DFT results

the gas-phase dissociative electron attachment e⁻ + P(tBu)Cl2 → P(tBu)Cl + Cl⁻ was studied in B2GP-PLYP-D3(BJ)//ωB97X-D3(BJ) (remark: not checked against measurements), where its thermodynamic energy threshold E_thr at 0 K equals -0.10 eV.